Simulation summary

According to r2SCAN, Zn substituting for Ge in HfTaGe (space group I4/mmm) (1 in 10) has a lattice constant a of 3.851 Å, a lattice constant c of 14.74 Å, a mean distance from the doped site to its 9 nearest neighbours of 2.783 Å and a change in volume per atom of 0.033 %.
According to HSE06, Cd substituting for Hg in trigonal HgPo (space group P3₁21, no. 152) (16.7% Cd) has a lattice constant a of 4.764 Å, a lattice constant c of 10.53 Å, a mean distance from the doped site to its 4 nearest neighbours of 2.969 Å and a change in volume per atom of 0.659 %.
At the r2SCAN level, Cd substituting for Zn (site 1 of 4) in tetragonal Zn₉AgIr₂ (space group P4/mmm, no. 123) (1 in 36) shows a lattice constant a of 3.841 Å, a lattice constant c of 11.49 Å, a mean distance from the doped site to its 12 nearest neighbours of 2.825 Å and a change in volume per atom of 1.041 %.
At the PBEsol level, a (110) film of Ba3Ag5 (about 9 Å thick) shows a lattice constant a of 6.284 Å, a lattice constant b of 16.34 Å, a mean distance to the nearest neighbour of 2.939 Å and a height between the outermost atoms of 7.879 Å.
According to r2SCAN, Cd substituting for Ag in orthorhombic Cu₂AgPS₄ (space group Pmn2₁, no. 31) (1 in 4) has a lattice constant a of 7.699 Å, a lattice constant b of 6.241 Å, a lattice constant c of 6.201 Å, a mean distance from the doped site to its 4 nearest neighbours of 2.596 Å and a change in volume per atom of 0.825 %.
At the r2SCAN level, monoclinic InLaSr₂Te₄ (space group P2/m, no. 10) shows a lattice constant a of 8.018 Å, a lattice constant b of 4.723 Å and a lattice constant c of 8.311 Å.
According to r2SCAN, monoclinic Zn₅Mg₂O₇ (space group C2/m, no. 12) has a lattice constant a of 9.970 Å, a lattice constant b of 3.007 Å and a lattice constant c of 9.012 Å.
According to r2SCAN, Au substituting for Al in Cr3Si-type AlNb₃ (1 in 8) has a lattice constant a of 5.188 Å, a mean distance from the doped site to its 12 nearest neighbours of 2.935 Å and a change in volume per atom of 0.304 %.
According to r2SCAN, cubic MnRb₂I₆ (space group Fm3̄m, no. 225) has a lattice constant a of 11.35 Å.
At the r2SCAN level, Sb substituting for Sn in orthorhombic ordered Sn₀.₂Ge₀.₈ (space group Imma, no. 74) (1 in 6) shows a lattice constant a of 4.155 Å, a lattice constant b of 4.158 Å, a lattice constant c of 29.45 Å, a mean distance from the doped site to its 4 nearest neighbours of 2.662 Å and a change in volume per atom of 1.014 %.
At the r2SCAN level, Co substituting for Ti in β-AuTi₃ (space group Pm3̄n, no. 223) (1 in 24) shows a lattice constant a of 5.061 Å, a mean distance from the doped site to its 14 nearest neighbours of 2.905 Å and a change in volume per atom of -1.335 %.
At the r2SCAN level, triclinic Sn₃Ge₉Si₂ (space group P1, no. 1) shows a lattice constant a of 4.119 Å, a lattice constant b of 5.830 Å and a lattice constant c of 14.88 Å.